Within DFT (r2SCAN), Ta2AgZn in Cmm2 is found to have a ΔE_f of 0.1 eV/atom.
LaPd4Bi4 in I4/m was studied in r²SCAN+rVV10 (remark: metallic, and in good metals electrons carry most of the heat), where its K/G equals 3.36, its longitudinal acoustic velocity equals 3.01 km/s, its transverse sound velocity equals 1.39 km/s, its mean sound velocity v_m equals 1.57 km/s, its θ_D equals 160 K and its κ_L,min equals 0.38 W/mK.
Within r²SCAN+rVV10, La2Sc2Sb2P in I4/mmm is found to have a λ_dip (reflectance) of 660 nm and a reflectance R(λ_dip) of 32 %.
Within DFT (r2SCAN), CuZn3InS5 in P1 is found to have a shear modulus G of 31.7 GPa, a tensile modulus of 83.5 GPa, a Poisson's ratio (μ) of 0.32, a calculated density of 4.39 g/cm^3, a bulk modulus (K) of 75.8 GPa and a universal anisotropy index A^U of 0.24.
Sc2Nb4Zn3C3 in C2/c was studied in DFT (r2SCAN), where its EFG tensor eigenvalue V_zz for Sc equals 3.63 ×10²¹ V/m², its EFG asymmetry parameter η at the Sc site equals 0.17, its size of the Sc NMR quadrupolar coupling C_Q equals 19.3 MHz and its highest ν_NQR(Sc) equals 4.13 MHz.
Within DFT (r2SCAN), Sr2AgGe in P2_1/m is found to have a Sr 4d partial density of states at the Fermi level per eV per Sr atom of 0.52, an Ag 4d partial density of states at the Fermi level per eV per Ag atom of 0.042, a Ge 4s partial density of states at the Fermi level per eV per Ge atom of 0.031 and a Ge 4p partial density of states at the Fermi level per eV per Ge atom of 0.80.
Within DFT (r2SCAN), Sc3Ni2PdGa3 in P-62m is found to have a Fermi-level density of states of 0.60 per eV per atom.
Within DFT (r2SCAN), V4Co2Ir3 in C2/m is found to have a V–Co nearest-neighbor distance of 2.54 Å and a V–Ir nearest-neighbor distance of 2.55 Å.
Within hybrid DFT (HSE06), Cs3Nb2Cl9 in P63/mmc is found to have a calculated minimum direct band gap of 1.32 eV.
SrZnGe in P6_3/mmc was studied in DFT (r2SCAN), where its ρλ product along the least favorable axis equals 280 ×10⁻¹⁶ Ω m².
Ag5SF4 in I4/m was studied in DFT (r2SCAN), where its interband ε_2 at 3 eV equals 1.5 and its interband ε_2 at 5 eV equals 3.0.
Within DFT (r2SCAN), Zr3Ni4Ge2 in P-62m is found to have a size of the Ge NMR quadrupolar coupling C_Q of 24.0 MHz and a highest ν_NQR(Ge) of 4.00 MHz.
Within DFT (r2SCAN), WPt3 in I4/mmm is found to have a volume-normalized absorption cross section of a small nanosphere in water (400–700 nm) of 6.8 μm²/μm³ and a volume-normalized absorption cross section of a small nanosphere in water (700–1350 nm) of 3.6 μm²/μm³.
Hf3Ga2Al2 in Immm was studied in DFT (r2SCAN), where its Fermi-level density of states equals 0.28 per eV per atom.
CaCo3Si2 in P6/mmm was studied in DFT (r2SCAN), where its ΔE_f equals -0.4 eV/atom.
CsSmMnSe3 in Cmcm was studied in r²SCAN+rVV10 shifted to the HSE06 gap, where its static refractive index n(0) equals 2.27, its electronic contribution to the dielectric constant equals 5.16, its 589 nm refractive index equals 2.42, its static electronic birefringence equals 0.178, its birefringence Δn at 589 nm equals 0.257 and its Abbe's number equals 10.
CuMn2(AsO4)2 in P-1 was studied in r²SCAN+U, where its 44 component of the elastic stiffness tensor in Voigt notation equals 30.8 GPa, its 55 component of the elastic stiffness tensor in Voigt notation equals 29.7 GPa, its 66 component of the elastic stiffness tensor in Voigt notation equals 44.0 GPa, its 14 component of the elastic stiffness tensor in Voigt notation equals -10.2 GPa, its 15 component of the elastic stiffness tensor in Voigt notation equals 27.9 GPa and its 16 component of the elastic stiffness tensor in Voigt notation equals -7.5 GPa.
Y2ScP3 in I4/mmm was studied in DFT (r2SCAN), where its average Bader charge of Y equals 1.84 e, its average Bader charge of Sc equals 1.75 e and its average Bader charge of P equals -1.81 e.
Within DFT (r2SCAN), Ti5Bi4 in I4/m is found to have a ρλ product along the least favorable axis of 69.7 ×10⁻¹⁶ Ω m² and a current spin polarization of -36 %.
Within DFT (r2SCAN), Mg5Pt6Zn in Immm is found to have a Pt 5d partial density of states at the Fermi level per eV per Pt atom of 0.22 and a Zn 3d partial density of states at the Fermi level per eV per Zn atom of 0.008.
CrMnAl24 in C2/m was studied in DFT (r2SCAN), where its logarithmic derivative of the magnetic moment with respect to volume equals 7.23 and its bulk modulus (K) equals 80.8 GPa.
Within DFT (r2SCAN), ScZrRuRh in P4mm is found to have a lightness in the CIE L*a*b* color space of 74, an a* of 3, a colour coordinate b* of 6 and a chroma (C*_ab) of 6.
FrMnP4O12 in P21 was studied in r²SCAN+U, where its saturation magnetisation μ_0M_s equals 0.18 T.
Zr2PdPt5 in Pbam was studied in DFT (r2SCAN), where its ρλ product along the least favorable axis equals 59.2 ×10⁻¹⁶ Ω m².